DFT results

amorphous Ga$_2$O$_3$, O atom (bonded to 3 Ga; 2.55 Å from the defect) at an O vacancy holding one H (charge -1; as H on metal; the missing O was bonded to 3 Ga; nearest metals Ga at 1.5 Å, Ga at 1.8 Å, Ga at 2.2 Å, Ga at 3.3 Å and Ga at 3.4 Å) by HSE06 on r2SCAN geometries (remark: such values missed their lab check; a learned potential made the glass; metals trap two of the electrons) -> ¹⁷O quadrupole coupling C_Q (eQV_zz/h) 4.64 MHz
gas-phase reaction Ir(CH$_3$O)$_2$F$_4$ + CH$_3$OH → Ir(CH$_3$O)$_3$F$_3$ + HF by PW6B95-D3(BJ)//ωB97X-D3(BJ) (remark: the same calculation in ωB97M-V missed its lab check on activation energies; strong spin-orbit coupling is left out) -> enthalpy of activation at 298 K relative to the separated reactants on the quartet path 118.8 kJ mol⁻¹
bare α-Al2O3(1-102), surface O atom (bonded to 3 Al, and to C of the adsorbate; 0.2 Å above the adsorbate-free surface's top heavy atom) beside intact adsorbed acetic acid, coverage 0.82 per nm² by r2SCAN ΔSCF on r2SCAN+rVV10 geometries (remark: at best metastable, as a reacted form is lower) -> E$_B$(O 1s) (adsorbate-free surface E$_{vac}$ = 0, calibrated to one experimental line) 537.33 eV, oxygen 1s core-electron binding energy shift (ΔCEBE) from the same level in the substrate 1.31 eV, initial-state term of ΔE$_B$(O 1s) relative to the substrate line 1.35 eV, ΔBE_final(O 1s) vs. substrate peak -0.04 eV
amorphous HfO2 with 6.7 OH per nm², P atom (in C4H10O3P; bonded to 3 O and C) of reacted BuPO3H2 (split into C4H10O3P (on Hf) and H (on O)), coverage 0.42 per nm² by PBEsol ΔSCF on r2SCAN+rVV10 geometries (remark: its lab check passed, but had no case like this; one small patch, and a learned potential made the glass; other products may be lower) -> E$_B$(P 2p3/2) (adsorbate-free surface E$_{vac}$ = 0, calibrated to one experimental line) 137.27 eV